- 4H-SiC, pair made of Ti incorporated on the Si sublattice and F at an interstitial site (Ti_Si–F_i), 4H polytype, charge 0, spin 1/2, on the quasi-cubic site of Si, about Cs symmetry, nucleus: C with 4 Si at 1.91 to 1.99 Å and 1 Ti at 2.20 Å, 2.2 Å from the atom with the most spin: PBEsol on HSE06 geometries (remark: this charge is never the stable one) A_iso(¹³C) -8.09 MHz, dipolar ¹³C hyperfine coupling constant T (A∥ = a_iso + 2T) 3.68 MHz, spin-up minus spin-down electron count in the atom's Voronoi cell 0.056 electrons
- diamond (C), pair made of Be on a lattice site and Mg on a lattice site (Be_C–Mg_C), charge 0, spin 1, about C3v symmetry, nucleus: C with 4 C at 1.53 to 1.55 Å, 2.38 Å from the atom with the most spin, mean of 3 alike: DFT-HSE06 A_iso(¹³C) 11.3 MHz, dipolar ¹³C hyperfine coupling constant T (A∥ = a_iso + 2T) 2.14 MHz, spin-up minus spin-down electron count in the atom's Voronoi cell 0.030 electrons, integrated s spin density inside the atomic PAW sphere 0.004 electrons, p contribution to the site's PAW-sphere spin magnetisation 0.021 electrons